{"compound": "Y7Co2Te2", "space_group": "Imm2", "method": "DFT-LDA", "DOS near EF (about ±0.4 eV) [states/eV per atom]": 0.939}
{"compound": "Zr₄GaSi", "space_group": "I422, tetragonal", "method": "r²SCAN", "a-axis length [Å]": 6.662, "lattice constant c [Å]": 5.375, "ρ_calc [g/cm3]": 6.441, "average distance from each atom to its closest neighbor [Å]": 2.799, "mean interatomic distance between zirconium and its 15 nearest neighbouring atoms [Å]": 3.241}
{"compound": "Sc₃Pt₂Ga₃(101̄0) surface", "space_group": "P6̄2m, hexagonal", "system": "slab thickness = 18.3 Å", "method": "DFT-LDA", "remark": "doubtful: it includes the strain energy of another functional's geometry", "E_surf [J m-2]": 1.83}
{"compound": "Rb₂PbSnGeSe₄", "space_group": "Cm, monoclinic", "method": "PET-OMat-S (machine-learned potential)", "mean atomic volume [A^3/atom]": 32.8}
{"compound": "K₂VBr₆(110) surface", "space_group": "C2/m, monoclinic", "system": "slab thickness = 11.7 Å", "method": "WC", "magnetic moment per atom [μB per atom]": 0.11}
{"compound": "Zr₂TiAl₃(101̄0) surface", "space_group": "P6₃/mmc, hexagonal", "system": "slab thickness = 14.0 Å", "method": "HSE", "theoretical Eg [eV]": 0.00}
{"compound": "SrThCl6", "space_group": "R-3", "system": "(10-10) surface, 7.8 Å film", "method": "GGA-PBEsol", "valence band maximum below the vacuum level [eV]": 7.83}
{"compound": "Sr₂CaAg₆(101̄0) surface", "space_group": "P6/mmm, hexagonal", "system": "slab thickness = 21.2 Å", "method": "AM05", "DOS near EF (about ±0.2 eV) [states/eV per atom]": 0.344}
{"compound": "RhCoNi₄Al₆", "space_group": "Pmm2, orthorhombic", "system": "gold dopant on a nickel site (site 4 of 4), 1 out of 8", "method": "PET-OMat-S (machine-learned potential)", "ΔE_sub [eV]": 0.97}
{"compound": "K₄ZnSb₂(112̄0) surface", "space_group": "R3̄m, rhombohedral", "system": "slab thickness = 14.8 Å", "method": "HSE", "conduction band minimum below the vacuum level [eV]": 2.32}
{"compound": "La₃N₂S(112̄0) surface", "space_group": "P3̄m1, trigonal", "system": "slab thickness = 9.5 Å", "method": "r²SCAN+SOC", "E_surf [J m-2]": 1.18}
{"compound": "HgTlCl", "space_group": "P4/nmm", "system": "(100) surface, 8.7 Å film", "method": "WC", "conduction band minimum below the vacuum level [eV]": 3.73}
{"compound": "A15 Mo₃Ge", "system": "palladium dopant on a germanium site, 1 out of 8", "method": "MS-PBEl", "remark": "doubtful: it includes the strain energy of another functional's geometry", "ΔE_sub [eV]": 0.70}
{"compound": "FrAgSnF₆", "space_group": "P312, trigonal", "method": "r²SCAN", "enthalpy of formation [eV/atom]": -2.50}
{"compound": "RhGa₄Al", "space_group": "I4/mcm, tetragonal", "method": "DFT-LDA", "DOS near EF (about ±0.4 eV) [states/eV per atom]": 0.378}
{"compound": "CoRuP₂(001) surface", "space_group": "P2₁/m, monoclinic", "system": "slab thickness = 11.5 Å", "method": "optPBE-vdW", "electron work function [eV]": 5.34}